Relaxed structures from a DFT study of the gas-phase oxidative addition RhCl3 + PH3 → RhH(PH2)Cl3

They can include metastable forms and fragments. Learned potentials proposed many of the starting structures.

A free molecule (3 Cl, 3 H, 1 P and 1 Rh atoms, singlet), relaxed in ωB97X-D3(BJ):
8
pbc="F F F"
Rh 1.019 0.026 0.358
Cl 1.508 1.898 -0.834
Cl 0.565 1.126 2.206
Cl 0.839 -2.017 1.341
H -0.523 0.26 0.299
P -0.535 -0.573 -1.194
H -1.593 -1.279 -0.576
H -1.28 0.558 -1.601

A free molecule (3 Cl, 3 H, 1 P and 1 Rh atoms, triplet), relaxed in ωB97X-D3(BJ):
8
pbc="F F F"
Rh 0.221 -0.55 0.69
Cl -1.185 0.686 1.95
Cl 1.609 -1.178 2.326
Cl 0.947 -1.993 -0.888
H 0.958 0.636 0.119
P -0.922 0.351 -1.025
H -1.337 1.689 -0.887
H -0.291 0.36 -2.285
